Crystal & Case & Method & Remark & Shortest distance from the molecule's H to the surface's O [Å] & Shortest distance from the molecule's O to the surface's H [Å] & Net Bader charge of the adsorbed molecule [e] \\
\hline
methylated amorphous SiO2 as a model for SiOCH, with 2.8 Si–CH3 nm⁻² and 1.4 OH nm⁻² & CF3COOH adsorbed, 1.45 nm² of surface per supercell & r2SCAN+rVV10 & one patch of a glass that a learned potential made; the slab may have a lower form & 1.76 & 1.83 & -0.02 \\